Computed values

According to r²SCAN, monoclinic Au2Pd4Ti (C2/m, no. 12) has a Ti 3d orbital occupancy per atom of 2.6, a Ti 3d-band center vs. EF (occupied states) of -2.49 eV, a Pd 4d orbital occupancy per atom of 9.3, a Pd 4d-band center vs. EF (occupied states) of -2.88 eV, an Au 5d orbital occupancy per atom of 9.7 and an Au 5d-band center vs. EF (occupied states) of -4.53 eV.

According to r²SCAN, monoclinic C3Nb4Sc2Si3 (C2/c, no. 15) has a Sc 3d orbital occupancy per atom of 1.9, a Sc 3d-band center vs. EF (occupied states) of -2.58 eV, a Nb 4d orbital occupancy per atom of 4.1, a Nb 4d-band center vs. EF (occupied states) of -3.42 eV, a Si 3p orbital occupancy per atom of 2.8 and a Si 3p-band center vs. EF (occupied states) of -3.30 eV.

According to r²SCAN, monoclinic Fe2Hf3Sc2 (C2/m, no. 12) has a total magnetic moment per atom of 0.00 μB per atom.

According to r2SCAN+rVV10 shifted to the HSE06 gap, monoclinic Cl5NpTl (C2/c, no. 15) has a refractive index (589 nm, 19° from c) of 1.87, a refractive index nb at 589 nm of 1.95 and a refractive index at 589 nm for light polarized at 44° to a of 1.97.